orthorhombic Mg2ZnO3 (Immm), (130)-oriented surface; the study of adsorption in HSE06 (starting from r2SCAN's structures); adsorption energy of H2O by HSE06: -0.49 eV
orthorhombic CaAgAsO4 (Cmcm), (010)-oriented surface; the study of adsorption in HSE06 (starting from r2SCAN's structures); adsorption energy of H2O by HSE06: -1.01 eV; adsorption energy of NH3 by HSE06: -0.89 eV; adsorption energy of H2O less that of NH3 by HSE06: -0.12 eV
orthorhombic NiPt3O6 (Cmmm), (021)-oriented surface; the study of adsorption in HSE06 (starting from r2SCAN's structures); adsorption energy of H2O by HSE06: -1.15 eV
orthorhombic YMoO3 (Pnma), (121)-oriented surface; the study of adsorption in HSE06 (starting from r2SCAN's structures); adsorption energy of H2O by HSE06: -1.32 eV; adsorption energy of NH3 by HSE06: -1.49 eV; adsorption energy of H2O less that of NH3 by HSE06: 0.17 eV
Mg4ZnO5 (C2/m), (31-2) surface; the study of adsorption in HSE06 (starting from r2SCAN's structures); adsorption energy of H2O by HSE06: -0.49 eV; adsorption energy of NH3 by HSE06: -0.45 eV; adsorption energy of H2O less that of NH3 by HSE06: -0.04 eV
scheelite-type BaWO4 (I4_1/a), (001)-oriented surface; the study of adsorption in HSE06 (starting from r2SCAN's structures); adsorption energy of H2O by HSE06: -0.62 eV
rhombohedral NiSnO3 (R-3), (0001)-oriented surface, slab: large; the study of adsorption in HSE06 (starting from r2SCAN's structures); adsorption energy of H2O by HSE06: -0.68 eV
M'-type LuTaO4, (010)-oriented surface; the study of adsorption in HSE06 (starting from r2SCAN's structures); adsorption energy of H2O by HSE06: -0.84 eV; adsorption energy of NH3 by HSE06: -0.83 eV; adsorption energy of H2O less that of NH3 by HSE06: -0.01 eV